1. francium rubidium selenide Fr3RbSe2 (P-4m2): r2SCAN+rVV10 shifted to the HSE06 gap static index of refraction (electronic only) 1.94, electronic contribution to the dielectric constant 3.77, refractive index at 589 nm 2.07, double refraction at long wavelengths 0.001, birefringence value (Δn) at λ = 589 nm 0.001, photon energy hν at the 1 per micron onset of direct absorption 2.79 eV
2. P2Te2S9 (Cc): r2SCAN+rVV10 shifted to the HSE06 gap static index of refraction (electronic only) 2.97, electronic contribution to the dielectric constant 8.82, refractive index at 589 nm 3.80, double refraction at long wavelengths 0.369, birefringence value (Δn) at λ = 589 nm 0.679, photon energy hν at the 1 per micron onset of direct absorption 2.13 eV